[r²SCAN] tetragonal Ti4NiCu3 in No. 99 (remark: without LO-TO splitting): highest phonon wavenumber at q = 0 (without LO–TO splitting) = 311 cm-1
[GGA-PBEsol] monoclinic Be4SO3 in No. 8: bulk elastic modulus = 155 GPa